{"formula": "Mo5Ta4Ti", "sg": "P4/mmm, No. 123", "case": "vanadium-on-titanium substitution, 1 out of 4", "xc": "DFT (r2SCAN)", "density of states within about 0.4 eV of the Fermi level [states/eV per atom]": 0.891}
{"formula": "Bi4Sb2Se4Te5", "sg": "Cm, No. 8", "xc": "r2SCAN+D3(BJ)", "hole mass (harmonic mean over directions) [m_e]": 0.231}
{"formula": "Cs4Co2Se3SF2", "sg": "Cm", "xc": "r2SCAN+rVV10", "remark": "doubtful: it includes the strain energy of another functional's geometry", "energy of mixing from Cs2CoS2F and Cs2CoSe2F in the P-3m1 structure [meV/atom]": 3.678}
{"formula": "TaPd6Cu5", "sg": "Cmmm", "case": "(010) surface, 17.6 Å film", "xc": "DFT (PBEsol)", "surface energy [J/m2]": 1.75}